Calculated properties

formula, space group, case, functional, remark, result
Li9BiSb2, No. 71, (001) in-plane biaxial strain of +1.5%, DFT (PBEsol), -, lowest optical phonon at the zone centre (negative if imaginary) 37.69 cm⁻¹
TaMoCr2C2, No. 6, -, SevenNet-l3i5 (machine-learned potential), -, lowest optical phonon at the zone centre (negative if imaginary) 96.15 cm⁻¹
Sc6Ru3Pt2, No. 71, -, PET-OMat-S (machine-learned potential), -, lowest optical phonon at the zone centre (negative if imaginary) 82.20 cm⁻¹
CaMgC2N4, No. 166, -, DFT (PBEsol), -, lowest optical phonon at the zone centre (negative if imaginary) 38.08 cm⁻¹; mean electronic relative permittivity 3.502; long-wavelength refractive index (mean over directions) 1.871; birefringence (extraordinary less ordinary index) 0.554
Co5AgCu, No. 107, -, PET-OMat-S (machine-learned potential), -, lowest optical phonon at the zone centre (negative if imaginary) 74.82 cm⁻¹
B1 InN, -, (001) in-plane biaxial strain of -0.8%, SevenNet-l3i5 (machine-learned potential), -, lowest optical phonon at the zone centre (negative if imaginary) 225.1 cm⁻¹
Ag3SiTe4, No. 121, -, PET-OMat-S (machine-learned potential), -, lowest optical phonon at the zone centre (negative if imaginary) 31.87 cm⁻¹
Li2CP2, I4/mmm, -, MACE-MPA-0 (machine-learned potential), doubtful: it relaxed to a cell whose proportions differ from the given one's by over 8%, lowest optical phonon at the zone centre (negative if imaginary) 97.84 cm⁻¹
Pd2CuGa, No. 123, -, DFT (PBEsol), -, lowest optical phonon at the zone centre (negative if imaginary) 115.7 cm⁻¹
PdAg2F5, C2/m, -, SevenNet-l3i5 (machine-learned potential), -, lowest optical phonon at the zone centre (negative if imaginary) 51.79 cm⁻¹
CaPdSi2Ge, No. 107, -, DFT (PBEsol), -, lowest optical phonon at the zone centre (negative if imaginary) 97.48 cm⁻¹
NiAg5In4, No. 12, -, DFT (PBEsol), -, lowest optical phonon at the zone centre (negative if imaginary) 31.35 cm⁻¹